DFT results

## monoclinic Ca2Ti2SnO8 (No. 12)
r2SCAN meta-GGA results
elastic tensor component C44: 49.8 GPa
elastic tensor component C55: 67.9 GPa
elastic tensor component C66: 16.4 GPa
elastic tensor component C15: 1.0 GPa
elastic tensor component C25: 3.1 GPa
elastic tensor component C35: -20.2 GPa

## Sr5Al5Si (P-6m2)
r2SCAN meta-GGA results
L*: 78
CIELAB a*: 0.00
b* value: 2
chroma (C*ab): 2